Calculated properties

| formula | case | method | remark | shortest Bi-Bi distance within the cluster [Å] | shortest distance to a surface N atom [Å] | net Bader charge on the cluster [e] | net Hirshfeld spin moment on the cluster [μB] | adhesion energy against the free cluster frozen in this shape (positive if bound) [eV] |
|---|---|---|---|---|---|---|---|---|
| a 6-atom Bi cluster on bare ZrN(100) | lowest heaped or upright form | r2SCAN+rVV10 | the program warned about an electronic state | 2.96 | 2.83 | -2.11 | 0.0 | 8.14 |